Calculated properties

r²SCAN+rVV10 run on CoAuSb6 (space group C2/m), 121Sb nuclear gamma resonance (NGR) spectrum finished: mean isomer shift against InSb = -1.53 mm/s
r²SCAN run on La2Rh4PdSb3 (space group P-4m2), 121Sb nuclear gamma resonance (NGR) spectrum finished: mean isomer shift against InSb = 1.85 mm/s
r²SCAN+rVV10 run on Fr2Sb3 (space group Fmmm), 121Sb nuclear gamma resonance (NGR) spectrum finished: mean isomer shift against InSb = -1.01 mm/s
r²SCAN+rVV10 run on SrAu2Sb2 (space group P4/nmm), 121Sb nuclear gamma resonance (NGR) spectrum finished: mean isomer shift against InSb = -0.75 mm/s
r²SCAN run on La3Rh7Sb4 (space group C2/m), 121Sb Mössbauer spectrum finished: mean isomer shift against InSb = 1.81 mm/s
r²SCAN run on BaSrBiSbO6 (space group P-1), 121Sb Mössbauer spectrum finished: mean isomer shift against InSb = 7.51 mm/s
r²SCAN+rVV10 run on Ca3Sb2 (space group Pnma), 121Sb nuclear gamma resonance (NGR) spectrum finished: mean isomer shift against InSb = 1.48 mm/s
r²SCAN run on Ba2RhIr3Sb4 (space group P-4m2), 121Sb nuclear gamma resonance (NGR) spectrum finished: mean isomer shift against InSb = 1.51 mm/s
r²SCAN run on YSb3O9 (space group Cmcm), 121Sb nuclear gamma resonance (NGR) spectrum finished: mean isomer shift against InSb = 8.37 mm/s
r²SCAN run on Ti3Pd4Sb4 (space group I-42m), 121Sb nuclear gamma resonance (NGR) spectrum finished: mean isomer shift against InSb = 1.69 mm/s
r²SCAN run on La3Cu4Sb4O2 (space group I4/mmm), 121Sb nuclear gamma resonance (NGR) spectrum finished: mean isomer shift against InSb = 0.84 mm/s
r²SCAN run on Ca2Pd4GeSb3 (space group P-4m2), 121Sb nuclear gamma resonance (NGR) spectrum finished: mean isomer shift against InSb = 1.15 mm/s